CsIr2SbAs (I4mm); r²SCAN; ρ_calc 9.08 g/cm^3; ΔE vs. competing phases -7 meV atom⁻¹; energy of cohesion 4.56 eV/atom; total density of states (TDOS) at E_F 0.26 per eV per atom
yttrium beryllium aluminum oxide YBe4AlO7 (F-43m); PBE; atomic volume 8.3 Å³/atom
layered perovskite LiLaNb2O7 (I-4m2); r²SCAN; net magnetic moment μ 0.00 μB per atom
Pt2CuAl (I4/mmm); r²SCAN; ρ_calc 14.50 g/cm^3; ΔE vs. competing phases -51 meV atom⁻¹; energy of cohesion 5.47 eV/atom; total density of states (TDOS) at E_F 0.23 per eV per atom
Sr2MgMn2P2O2 (I-4m2); r²SCAN; atomic volume 17.4 Å³/atom
Mg2SiSe4 (I-42m); DD-r²SCANH with spin-orbit coupling; DD-r²SCANH direct–fundamental gap difference E_g,dir − E_g 0.18 eV
copper nickel oxide CuNi4O8 (Cm); r²SCAN; ρ_calc 5.76 g/cm^3; ΔE vs. competing phases 16 meV atom⁻¹; energy of cohesion 4.42 eV/atom
lithium cadmium germanide Li3CdGe (R3m); r²SCAN+rVV10; atomic volume 16.2 Å³/atom
Li2Pt (Fm-3m); r²SCAN; ρ_calc 6.79 g/cm^3; energy of cohesion 3.17 eV/atom
iron chloride FeCl2 (Cmc21); r²SCAN+U; ρ_calc 3.06 g/cm^3; ΔE vs. competing phases -245 meV atom⁻¹ [experiment: FeCl2 (hexagonal, R-3m): density 3.16 g/cm³ (298 K)]
AlB2-type VB2 (P6/mmm); r²SCAN; ρ_calc 5.18 g/cm^3; ΔE vs. competing phases -61 meV atom⁻¹; energy of cohesion 6.46 eV/atom; total density of states (TDOS) at E_F 0.39 per eV per atom [experiment: density 5.07 g/cm³ (hexagonal, theoretical (X-ray) density), cohesive energy 438.2 kcal/mol (derived from formation enthalpy at 298 K)]
intermetallic SmRh2Ga7 (I4/mmm); r²SCAN; formation enthalpy -0.55 eV/atom